With DFT (PBEsol), we obtain for Li2TlBiBr6 (space group R-3) a softest optical mode frequency at q = 0 (negative if unstable) of 32.33 1/cm, a mean high-frequency relative permittivity of 4.187 and a long-wavelength refractive index n∞ averaged over polarisation directions of 2.046. With r2SCAN meta-GGA, we obtain for Cu2CdSiS4 (space group Pmn21) (at 2.5 GPa) a softest optical mode frequency at q = 0 (negative if unstable) of 48.71 1/cm, a mean high-frequency relative permittivity of 6.760 and a long-wavelength refractive index n∞ averaged over polarisation directions of 2.600. Calculations on monoclinic ZrO2 (space group P21/c) (at 15 GPa) with DFT (PBEsol) yield a softest optical mode frequency at q = 0 (negative if unstable) of 189.0 1/cm, a κl,avg (300 K) of 17.29 W/(m·K) and a mean κ_lat of the monoisotopic crystal at T = 300 K of 17.55 W/(m·K). Experiment gives ZrO2 (monoclinic, P21/c) at ambient pressure a thermal conductivity of 7.1 W/(m K) (ceramic, 298 K). Calculations on LaScS2 (space group P4/mmm) with HSE06 hybrid DFT yield a softest optical mode frequency at q = 0 (negative if unstable) of 100.8 1/cm.